Calculated properties

We ran DFT (PBEsol) on AuCo4Sc [No. 216] and found that its N(E) within ~0.4 eV of E_F is 1.235 states/eV per atom, its near-E_F spin polarization is -71.44 % and its maximum atom-resolved spin moment is 1.472 μ_B.
We ran TM on Ti5HfC3N3 [No. 99] and found that its N(E) within ~0.4 eV of E_F is 0.321 states/eV per atom.
When Cu2Ag3CdMg2 [No. 21] is calculated with vdW-DF, the N(E) within ~0.4 eV of E_F is 0.284 states/eV per atom.
When manganese replacing molybdenum in D019 Co3Mo (1 of 6 replaced) is calculated with DFT (r2SCAN), the N(E) within ~0.4 eV of E_F is 0.893 states/eV per atom, the near-E_F spin polarization is -16.19 %, the M_tot per cell is 14.46 μ_B and the maximum atom-resolved spin moment is 3.453 μ_B.
When hexagonal Mn3Ge [No. 194] is calculated with hybrid DFT (HSE06), the N(E) within ~0.4 eV of E_F is 0.523 states/eV per atom, the near-E_F spin polarization is -49.87 % and the maximum atom-resolved spin moment is 3.992 μ_B. As measured, it has an ordered moment of 2 μB (hexagonal, for Mn, neutron diffraction).
We ran DFT (r2SCAN) on La2SbTe3 [No. 129] and found that its N(E) within ~0.4 eV of E_F is 0.172 states/eV per atom.
We ran DFT (r2SCAN) on Nb substituting for Mo in ZrMoS2Te2 [P3m1] (1 in 4) and found that its N(E) within ~0.4 eV of E_F is 0.337 states/eV per atom.
We ran SOGGA11 on Sc4GeTeSe2 [No. 10] and found that its N(E) within ~0.4 eV of E_F is 0.429 states/eV per atom.